DFT results

In₇Sb₂₅S₄₈ [Cm, No. 8], no spin / HSE06+D3 / volumetric mass density 4.57 g/cm³
Cd₂SeS [I-42d, No. 122] / r2SCAN+rVV10 / volumetric mass density 5.23 g/cm³ / formation energy with respect to competing phases 4 meV per atom / atomisation energy per atom 2.86 eV per atom
Cd₂Zn₂TeSe₃ [C2, No. 5] / r2SCAN+rVV10 / volumetric mass density 5.61 g/cm³ / formation energy with respect to competing phases 25 meV per atom / atomisation energy per atom 2.77 eV per atom
Ni16Sn15GeO48 [R3] / r2SCAN+U / volumetric mass density 6.68 g/cm³ / formation energy with respect to competing phases 57 meV per atom
AgZnInSe₃ [C222₁, No. 20] / r2SCAN meta-GGA / volumetric mass density 5.56 g/cm³ / formation energy with respect to competing phases 16 meV per atom / atomisation energy per atom 3.01 eV per atom
Au₃In₂₀VSe₃₂ [Cm, No. 8] / r2SCAN+rVV10 / volumetric mass density 5.72 g/cm³ / formation energy with respect to competing phases 53 meV per atom / atomisation energy per atom 3.38 eV per atom / N(E_F) 0.09 per eV per atom
Ag₁₆Cu₈NiO₄(PO₄)₇ [P1, No. 1] / r2SCAN meta-GGA / volumetric mass density 6.16 g/cm³ / atomisation energy per atom 4.22 eV per atom
Mg₄Al [C2/m, No. 12] / r2SCAN+rVV10 / volumetric mass density 1.97 g/cm³ / formation energy with respect to competing phases 35 meV per atom / atomisation energy per atom 2.17 eV per atom / N(E_F) 0.38 per eV per atom
SrAu₁₁Ge [C2/m, No. 12] / r2SCAN meta-GGA / volumetric mass density 15.37 g/cm³ / formation energy with respect to competing phases 36 meV per atom / atomisation energy per atom 3.49 eV per atom / N(E_F) 0.28 per eV per atom
CaCN2 [R-3m] / r2SCAN+rVV10 / volumetric mass density 2.33 g/cm³ / formation energy with respect to competing phases -451 meV per atom / atomisation energy per atom 5.94 eV per atom; vs observed: density 2.29 g/cm³ (hexagonal, 298 K)
Pd₃Cd [I4/mmm, No. 139] / r2SCAN meta-GGA / volumetric mass density 11.28 g/cm³ / formation energy with respect to competing phases -16 meV per atom / atomisation energy per atom 3.64 eV per atom / N(E_F) 0.54 per eV per atom
Ta₇Nb₈IrC₁₆ [P-1, No. 2] / r2SCAN meta-GGA / volumetric mass density 11.12 g/cm³ / formation energy with respect to competing phases 120 meV per atom / atomisation energy per atom 7.91 eV per atom / N(E_F) 0.30 per eV per atom
Mg₈Au₆Al [R-3, No. 148] / r2SCAN meta-GGA / volumetric mass density 7.94 g/cm³ / formation energy with respect to competing phases 13 meV per atom / atomisation energy per atom 3.06 eV per atom / N(E_F) 0.35 per eV per atom
LuAl₇C₃₂N₁₆H₃₂Br₂₄ [C2, No. 5] / r2SCAN+D4 / volumetric mass density 2.76 g/cm³ / formation energy with respect to competing phases 208 meV per atom
Hf₂AlB [P6₃/mmc, No. 194] / r2SCAN meta-GGA / volumetric mass density 9.16 g/cm³ / atomisation energy per atom 6.03 eV per atom / N(E_F) 0.582 per eV per atom
Ca₂Nb₅O₉ [P4/mmm, No. 123] / r2SCAN meta-GGA / volumetric mass density 5.63 g/cm³ / formation energy with respect to competing phases 134 meV per atom / atomisation energy per atom 6.57 eV per atom / N(E_F) 0.15 per eV per atom
ZrMoO₄ [C2/m, No. 12] / vdW-DF-cx / volumetric mass density 6.10 g/cm³ / formation energy with respect to competing phases 130 meV per atom
Na₃SrTa₄O₁₂ [Amm2, No. 38] / r2SCAN meta-GGA / volumetric mass density 7.31 g/cm³ / formation energy with respect to competing phases -3 meV per atom / atomisation energy per atom 6.52 eV per atom / N(E_F) 0.16 per eV per atom
Ga₁₅Sn₈NbO₃₂ [P1, No. 1] / r2SCAN meta-GGA / volumetric mass density 5.08 g/cm³ / formation energy with respect to competing phases 126 meV per atom / atomisation energy per atom 4.77 eV per atom
Mg₂CdS₃ [Fdd2, No. 43] / r2SCAN meta-GGA / volumetric mass density 3.04 g/cm³ / formation energy with respect to competing phases 19 meV per atom / atomisation energy per atom 3.59 eV per atom
CuC₆N₄H₆ [P2₁/c, No. 14] / r2SCAN+rVV10 / volumetric mass density 1.93 g/cm³ / formation energy with respect to competing phases 226 meV per atom / atomisation energy per atom 4.88 eV per atom
RuGa₂ [Fddd, No. 70] / r2SCAN+rVV10 / volumetric mass density 9.60 g/cm³ / formation energy with respect to competing phases -85 meV per atom / atomisation energy per atom 4.71 eV per atom
CrFe₃B₂ [Fmm2, No. 42] / r2SCAN meta-GGA / volumetric mass density 7.27 g/cm³ / formation energy with respect to competing phases 95 meV per atom / atomisation energy per atom 5.15 eV per atom / N(E_F) 0.56 per eV per atom
Zr8Si [I4/mmm] / r2SCAN meta-GGA / volumetric mass density 6.43 g/cm³ / formation energy with respect to competing phases 140 meV per atom / atomisation energy per atom 5.71 eV per atom / N(E_F) 0.88 per eV per atom